DFT results

When CuAlS2 in P3m1 is calculated with HSE12, the computed smallest valence-to-conduction band gap at the same k-point is 3.201 eV. Experiment gives CuAlS2 (chalcopyrite, I-42d) a band gap of 3.5 eV (298 K). When trigonal BeCd<sub>5</sub>Se<sub>2</sub>Te<sub>4</sub> in P3m1 is calculated with HSE06, the computed smallest valence-to-conduction band gap at the same k-point is 1.108 eV.